Compound; Theory; Remark; Thermodynamic threshold energy at 0 K [eV]
gas-phase ion-pair formation e⁻ + ZrCl4(SMe2) → ZrCl3(SMe2)⁺ + Cl⁻ + e⁻; PBE0-D3(BJ)//ωB97X-D3(BJ); not checked against measurements; 7.25
gas-phase ion-pair formation e⁻ + SiPhCl3 → SiPhCl2⁺ + Cl⁻ + e⁻; ωB97M-V//ωB97X-D3(BJ); not checked against measurements; 7.92